DFT results

At the DD-r²SCAN level, As on N's site next to F on N's site in wurtzite GaN (P63mc) (in its lowest form at each charge) (remark: not checked against measurements) shows a lowest principal value of the defect elastic dipole, q = +2, Fermi energy at the valence-band maximum (expansion positive) of 23.2 eV, an intermediate principal value of the force dipole tensor (elastic dipole, positive for dilation of the crystal) in the +2 charge state, EF at the valence band top of 31.5 eV and a largest principal value of the elastic dipole tensor in charge state +2 with the Fermi level at the VBM (positive for lattice expansion) of 34.4 eV.